According to WC, ordered Mg0.5Hg0.5Se (P-4m2) (biaxially strained by +1.2% in the (001) plane) (remark: without LO-TO splitting) has a top zone-centre optical mode of 277 cm⁻¹.
According to DFT (PBEsol), ordered Na0.25K0.75Br (Cmmm) has a bulk modulus K of 17 GPa.
According to r2SCAN meta-GGA, LiScAgAl (I-4m2) has an a-axis lattice constant of 4.566 Å, a c of 6.457 Å, a D_calc of 4.606 g/cc, a ⟨dNN⟩ of 2.796 Å and an average distance from Al to its 8 nearest neighbors of 2.796 Å.
According to r2SCAN meta-GGA, HgZn7S6Te2 (P3m1) (biaxially strained by +1% in the (0001) plane) has a calculated band gap Eg of 0.49 eV.
At the B3LYP level, TlNaCdO2 (C2/m) shows a min. optical phonon freq. at Γ (imag. as negative) of 20.96 cm⁻¹.
At the r²SCAN+rVV10 level, Rb3NaCuI5 (Imm2) (remark: doubtful: the cell and its end members may not have kept one structure) shows an excess enthalpy over a mechanical mixture of Immm Rb3Na2I5 and Immm Rb3Cu2I5 of 24.16 meV atom⁻¹.
At the DFT-LDA level, Mg4BrClI6 (Cm) shows an average electron effective mass of 0.33 m_e.
According to r2SCAN meta-GGA, LaYCo (Immm) (+1.6% [100] uniaxial strain) has an a-axis lattice constant of 3.677 Å, a b of 7.228 Å, a c of 11.86 Å, a D_calc of 6.046 g/cc, a ⟨dNN⟩ of 2.687 Å and a distance from lanthanum to the closest atom in its first coordination shell of 2.627 Å.
At the r2SCAN meta-GGA level, SrCuSi (P-6m2) (on the lattice of SrGaSi) shows an ab-plane electron-phonon resistivity at 300 K of 14.81 micro-ohm cm, a c-axis ρe-ph at 300 K of 119.7 micro-ohm cm, an electron-phonon interaction constant lambda of 0.387 and an electron mean free path (EMFP) at 300 K of 7.276 nm.
At the DFT (PBEsol) level, CsRb2SbF6 (R3) (remark: without LO-TO splitting) shows a top zone-centre optical mode of 438 cm⁻¹.
According to DFT (PBEsol), Na2AgAsS4 (I-4) (remark: without LO-TO splitting) has a top zone-centre optical mode of 389 cm⁻¹.
According to r2SCAN meta-GGA, MoNi4 (I4/m) (-1.5% biaxial strain in the (001) plane) has a min. optical phonon freq. at Γ (imag. as negative) of 207.3 cm⁻¹.